AuVO4 in P-1 was studied in r2SCAN+U, where its net magnetic moment μ equals 0.00 Bohr magnetons per atom.

Within HSE06, Ca4Zr3O10 in Pbca is found to have a net magnetic moment μ of 0.00 Bohr magnetons per atom.

Within r2SCAN+rVV10, Nb2Ru6B in Fm-3m is found to have a net magnetic moment μ of 0.00 Bohr magnetons per atom.

HfBi in Cmcm was studied in vdW-DF-cx, where its net magnetic moment μ equals 0.00 Bohr magnetons per atom.

Sr2MnTiO5 in Ima2 was studied in r2SCAN+U, where its net magnetic moment μ equals 0.00 Bohr magnetons per atom.

Cs2V5O13 in I4mm was studied in r2SCAN+U, where its net magnetic moment μ equals 0.00 Bohr magnetons per atom.

Within rev-vdW-DF2, TiOF in P4/mmm is found to have a net magnetic moment μ of 0.00 Bohr magnetons per atom.

KAg3In2 in Cmcm was studied in r2SCAN, where its net magnetic moment μ equals 0.00 Bohr magnetons per atom.